Calculated properties

At the r2SCAN level, oxygen interstitial defect in amorphous In-Ga-Zn oxide of metal composition In:Ga:Zn = 1:2:1 (remark: a learned potential made the glass; not checked against measurements; it may sooner change its charge at some sites; a lower hop is often missed) shows a standard deviation over sites of the lowest single-hop barrier (charge -2, the spare oxide ion moves on) of 0.30 eV.
According to DD-PBE0, O_i in a-In-Zn-O (In:Zn = 1:2) (remark: a learned potential made the glass; not checked against measurements; it may sooner change its charge at some sites; a lower hop is often missed) has a standard deviation over sites of the lowest single-hop barrier (charge -2, the spare oxide ion moves on) of 0.36 eV.
At the HSE06 level, H_i in a-In-La-O (In:La = 5:1) (remark: a learned potential made the glass; not checked against measurements; a larger cell would probably lower r2SCAN's barrier at some sites) shows a standard deviation among sites of the lowest single-hop barrier for hydrogen hopping from a metal to a hydroxyl, charge state -1 of 0.40 eV.
According to HSE06 (relaxed in HSE06), O interstitial defect in a low-density amorphous InGaZnO4 network (5.24 g cm⁻³) (remark: a learned potential made the glass; not checked against measurements; it may sooner change its charge at most sites; a lower hop is often missed) has a standard deviation over sites of the lowest single-hop barrier (charge 0, the O-O bond passes to another pair of O) of 0.27 eV.
According to HSE06 (relaxed in HSE06), F_O in amorphous In-Ga-Zn-O (In:Ga:Zn = 10:1:1) (remark: a learned potential made the glass; not checked against measurements; a lower hop is often missed; one hop doesn't show how mobile it is; the sites that gave a value needn't be typical) has a σ over sites of the minimum single-hop migration barrier, F at q = +1 of 0.46 eV.
At the HSE06 (relaxed in HSE06) level, F_i in a-In-Zn-O (In:Zn = 1:5) (remark: a learned potential made the glass; not checked against measurements; a lower hop is often missed; one hop doesn't show how mobile it is) shows a σ over sites of the minimum single-hop migration barrier, F at q = -1 of 0.43 eV.
At the HISS level, the H_O centre in a-In2O3 computed in 150-atom cells (remark: a learned potential made the glass; not checked against measurements; only 5 of 12 sites gave a value; in r2SCAN it would probably ionise first at some sites) shows a standard deviation among sites of the lowest single-hop barrier for hydrogen hopping from a metal to a hydroxyl, charge state +1 of 0.25 eV.
At the r2SCAN level, F_i in a-In-Ga-O (In:Ga = 1:2) (remark: a learned potential made the glass; not checked against measurements; a lower hop is often missed; one hop doesn't show how mobile it is) shows a σ over sites of the minimum single-hop migration barrier, F at q = -1 of 0.41 eV.
At the DD-PBE0 level, Cl_i in a-In-Zn-O (In:Zn = 2:1) (remark: a learned potential made the glass; not checked against measurements; a lower hop is often missed; one hop doesn't show how mobile it is) shows a σ over sites of the minimum single-hop migration barrier, Cl at q = -1 of 0.85 eV.
According to HSE06, hydrogen interstitial defect in amorphous Al-Sn-Zn oxide of metal composition Al:Sn:Zn = 1:2:4 (remark: a learned potential made the glass; not checked against measurements; a larger cell would probably lower r2SCAN's barrier at some sites) has a standard deviation among sites of the lowest single-hop barrier for hydrogen hopping from a metal to a hydroxyl, charge state -1 of 0.37 eV.
At the DD-PBE0 level, an O vacancy holding one H in amorphous In-Hf oxide (In:Hf = 5:1) (remark: a learned potential made the glass; not checked against measurements; in r2SCAN it would probably ionise first at some sites) shows a standard deviation among sites of the lowest single-hop barrier for hydrogen hopping from a metal to a hydroxyl, charge state +1 of 0.33 eV and a standard deviation of the easiest single hop's barrier height over sites, for H hopping from metal to metal in charge state +1 of 0.43 eV.